Simulation summary

| Crystal | Space group | System | Functional | Result |
|---|---|---|---|---|
| LaCuTa<sub>2</sub>O<sub>7</sub> | #119 | - | DFT (PBE) | volume 14 Å3/atom |
| NbSe<sub>2</sub> | - | nanosheet, uniaxial strain of +1% in the sheet plane, transverse to the shortest primitive vector | DFT (PBE) | density of states N(E) averaged over approximately E<sub>F</sub> ± 0.2 eV 0.914 states/eV per atom; E(ε) − E(0) 0.781 meV/atom; 2D uniaxial stress σ (positive in tension) 0.773 N/m |